Computed values

| Compound | System | Functional | Remark | Result |
|---|---|---|---|---|
| hydroxylated HfO2 (monoclinic) (-111), 2.3 terminal + 2.3 bridging OH/nm^2 | reaction O-H* + Zr(NMe2)4 → O-Zr(NMe2)3* + HNMe2 (first ligand exchange), cell cross-section 1.31 nm² parallel to the surface | ωB97M-V//r2SCAN+rVV10 | not checked against measurements | energy of adsorption before reaction, with negative values for bound states -3.41 eV; energy of reaction between isolated reactants and isolated products -3.75 eV; reaction energy to the adsorbed product state, referenced to the separated reactants, before desorption -3.72 eV |
| α-cristobalite SiO2(101) with 4.9 single silanols per nm² | etch step (*O)SiF3 + H2O(g) → *OH + SiF3(OH)(g) (H2O breaking the last Si-O back bond; once the site has reacted with 2 HF), 1.63 nm² cell | ωB97M-V//r2SCAN+rVV10 | not checked against measurements | energy of adsorption before the reaction step (negative if bound) -0.63 eV; E_rxn, isolated reactants to isolated products 0.21 eV; reaction energy to the adsorbed products, referenced to the separated reactants, excluding desorption -0.27 eV; E_des(product) 0.47 eV |
| β-ZrF4(100) with one added ZrF4 unit | ligand transfer F* + Hacac → acac* + HF, which hands acac to the added Zr atom (originally bonded to 6 F), 1.54 nm² cell | r2SCAN+rVV10 | not checked against measurements | energy of adsorption before the reaction step (negative if bound) -1.68 eV; ΔE (separated reactants → separated products, most stable surface structure found) -0.85 eV |
| otherwise H-covered Si(110) | reaction SiHCl3(g) → SiHCl2* + Cl* (dissociative adsorption) at two top atoms that surface each other across a trough (bare Si and bare Si), 1.25 nm² cell | RPBE//r2SCAN+rVV10 | not checked against measurements | energy of adsorption before reaction, with negative values for bound states 0.16 eV; reaction energy relative to the separated reactants -1.32 eV |
| clean Ge(001)-2×1, strained by +1.5% in its plane | reaction SiH3CH3(g) → SiH2CH3* + H* (dissociative adsorption) at the two atoms of one dimer (bare Ge and bare Ge), 2.64 nm² cell | HSE06-D3(BJ)//r2SCAN+rVV10 | not checked against measurements | energy of adsorption before reaction, with negative values for bound states -0.64 eV; reaction energy relative to the separated reactants -1.68 eV |
| β-Si3N4 (0001) surface with NH2 and NH densities of 6.0 and 6.0 nm⁻², respectively | reaction N-H* + AlEt3 → N-AlEt2* + C2H6 (first ligand exchange), cell cross-section 1.50 nm² parallel to the surface | RPBE//r2SCAN+rVV10 | not checked against measurements | energy of adsorption before reaction, with negative values for bound states -0.24 eV; energy of reaction between isolated reactants and isolated products -0.78 eV; reaction energy from separated reactants to separated products, best site found -0.61 eV; reaction energy to the adsorbed product state, referenced to the separated reactants, before desorption -0.51 eV; energy required to desorb the gaseous product -0.28 eV |
| clean α-Al2O3(0001) surface | etch step Br2(g) → Br (on 1 Al) + Br (on 1 O) (Br2 breaking its Br-Br bond), computational cell spanning 1.37 nm² in the surface plane | HSE06-D3(BJ)//r2SCAN+rVV10 | not checked against measurements | energy change on adsorption of the intact reactant (negative if bound) -0.74 eV; reaction energy from separated reactants to product -0.70 eV |
| InF3(01-12) | ligand transfer F* + SiHCl(CH3)2 → Cl* + SiHF(CH3)2, which hands Cl to a top In atom (originally bonded to 6 F), 1.17 nm² cell | r2SCAN+rVV10 | not checked against measurements | energy of adsorption before the reaction step (negative if bound) -0.53 eV; E_rxn, isolated reactants to isolated products -0.71 eV; reaction energy to the adsorbed products, referenced to the separated reactants, excluding desorption -1.20 eV; E_des(product) 0.49 eV |
| HfF4(100) | ligand transfer F* + SiCl2(CH3)2 → Cl* + SiFCl(CH3)2, which hands Cl to a top Hf atom (originally bonded to 6 F), simulation cell with a 1.52 nm² cross-section parallel to the surface | r2SCAN+rVV10 | not checked against measurements | energy of adsorption before the reaction step (negative if bound) -0.96 eV; E_rxn, isolated reactants to isolated products -0.23 eV; reaction energy to the adsorbed products, referenced to the separated reactants, excluding desorption -0.94 eV; E_des(product) 0.71 eV |
| (10-10) face of AlN with all outermost Al singly NH2-terminated and all outermost N singly H-terminated | reaction N-H* + BCl3 → N-BCl2* + HCl (first ligand exchange), calculated in a cell of 0.93 square nanometers | HSE06-D3(BJ)//r2SCAN+rVV10 | not checked against measurements | energy change on reactant adsorption (adsorbed minus separated) -1.83 eV; E(separated products) − E(separated reactants) -0.52 eV; overall reaction energy at the most favourable site found (isolated reactants → isolated products) -1.35 eV; ΔE_rxn from separated reactants to products still adsorbed on the surface -1.74 eV; ΔE_des (gaseous product) 1.22 eV |
| otherwise hydrogen-covered silicon (110) surface | reaction Si2H6(g) → SiH3* + SiH3* (dissociative adsorption; SiH3 goes to the Ge atom and SiH3 to the Si atom) at two bonded surface atoms (bare Si and bare Ge), cell cross-section 1.25 nm² parallel to the surface | HSE06-D3(BJ)//r2SCAN+rVV10 with a CCSD(T) cluster correction | not checked against measurements | energy of adsorption before reaction, with negative values for bound states -0.47 eV; reaction energy relative to the separated reactants -2.42 eV |
| MgCl2(10-14) | ligand transfer Cl* + H(Me2amd) → Me2amd* + HCl (Me2amd = N,N'-dimethylacetamidinate), which hands Me2amd to a top Mg atom (originally bonded to 5 Cl), simulation cell with a 1.56 nm² cross-section parallel to the surface | r2SCAN+rVV10 | not checked against measurements | energy of adsorption before the reaction step (negative if bound) -1.46 eV; reaction energy to the adsorbed products, referenced to the separated reactants, excluding desorption 0.38 eV; ΔE (separated reactants → separated products, most stable surface structure found) 0.41 eV |
| hydroxylated β-Ga2O3(010), with 5.8 terminal OH and 5.8 bridging OH per nm² | etch step HBr(g) → Br (on 1 Ga) + H (on 1 OH) (HBr splitting its H-Br bond, starting over Ga and O), computational cell spanning 1.37 nm² in the surface plane | HSE06-D3(BJ)//r2SCAN+rVV10 | not checked against measurements | energy change on adsorption of the intact reactant (negative if bound) -0.34 eV; reaction energy from separated reactants to product -1.24 eV; energy of the same dissociation (from the separated reactants to its lowest product found, which may be bonded otherwise than in the equation) -1.43 eV |
| fluorine-terminated rutile SnO2(110) at 9.3 F nm⁻² | ligand transfer F* + BCl3 → Cl* + BFCl2, which hands Cl to a top Sn atom (originally bonded to 5 O and 1 F), simulation cell with a 1.29 nm² cross-section parallel to the surface | r2SCAN+rVV10 | not checked against measurements; sensitive to the slab's thickness | energy of adsorption before the reaction step (negative if bound) -0.42 eV; E_rxn, isolated reactants to isolated products -0.83 eV; reaction energy to the adsorbed products, referenced to the separated reactants, excluding desorption -1.14 eV; E_des(product) 0.31 eV |
| bare wurtzite ZnO(10-10) | reaction Hf(NMe2)4 → Hf(NMe2)3* + NMe2* (dissociative adsorption), 1.34 nm² cell | HSE06-D3(BJ)//r2SCAN+rVV10 | not checked against measurements | energy of adsorption before reaction, with negative values for bound states -3.86 eV; reaction energy relative to the separated reactants -3.82 eV |
| pristine TiN(100) surface | reaction RuCp2 → Ru(C5H5)* + C5H5* (dissociative adsorption), cell cross-section 1.16 nm² parallel to the surface | RPBE//r2SCAN+rVV10 | not checked against measurements; its electronic state is in doubt | energy of adsorption before reaction, with negative values for bound states 0.33 eV |